Computed values

Compound	Space group	Functional	Density of states within about 0.2 eV of the Fermi energy [states/eV per atom]
CoCu2In3	P-3m1	MS1	0.362